SrBa2TeO6 in R-3, No. 148
functional: an optimally tuned hybrid (PBE-based, with a spin-orbit correction)
theoretical E_g^dir − E_g (optimally tuned hybrid): 0.15 eV

Ag2Ga2Se3S in C2
functional: HSE06
theoretical minimum direct energy gap: 1.65 eV

Mg2GeO4 in Fd-3m
functional: an optimally tuned hybrid with spin-orbit coupling
theoretical band gap: 6.64 eV
measured: Mg2GeO4 (spinel, Fd-3m): optical gap = 5.1 eV (film, spectroscopic ellipsometry)

MoSi in P4/nmm, No. 129, single gallium impurity atom
functional: r2SCAN
solution energy of Ga: 0.18 eV
ΔH_sol(Ga) at saturation: 0.32 eV
lattice volume change per dissolved gallium atom: 2.3 Å³